DFT results

AlH₂(N(CH₃)₂) adsorbed on Al/Ir-terminated IrAl(110) by rev-vdW-DF2 (remark: a bond is so stretched that an adsorbate may be little more than its pieces) → shortest adsorbate-to-substrate Al–Ir bond distance 2.44 Å, shortest aluminum-aluminum bond from adsorbate to surface 2.79 Å, shortest adsorbate-to-substrate H–Ir bond distance 1.65 Å, intramolecular Al–N bond length of the adsorbed species 1.77 Å, intramolecular C–N bond length of the adsorbed species 1.46 Å